DFT results

ZrTaVSi6 [P2] / SCAN / volume: 14.4 Å³/atom
Ca2IrRhN2 [Pmmm] / PET-MAD-S 1.6 (machine-learned potential) / volume: 16.4 Å³/atom
Cr7Ge [Pm-3], +1% isotropic strain within the (001) plane / r2SCAN+SOC / volume: 11.8 Å³/atom
W2Al2S5O3 [P1] / AM05 / volume: 15.6 Å³/atom
antiperovskite Fe3PdN / MS-PBEl / volume: 11.3 Å³/atom
ordered Ga0.5Al0.5As0.5Sb0.5 [Pmc2_1], -0.5% isotropic strain within the (100) plane / DFT (PBEsol) / volume: 25.5 Å³/atom
NbPtIn [F-43m] / DFT-LDA / volume: 19.4 Å³/atom
AlB2N3 [P6_3mc], pressure: 12 GPa / DFT-LDA / volume: 7.0 Å³/atom
CuGa3P2Se2 [P-4m2] / r2SCAN+D3(BJ) / volume: 20.9 Å³/atom
ordered Mg0.5Zn0.5ZrRh [Imma] / HSE06 hybrid DFT / volume: 17.1 Å³/atom
Sc2InN3 [P-3m1], -3.6% isotropic strain within the (0001) plane / TM / volume: 11.2 Å³/atom
LiSe8 [P-1] / r2SCAN+D3(BJ) / volume: 26.1 Å³/atom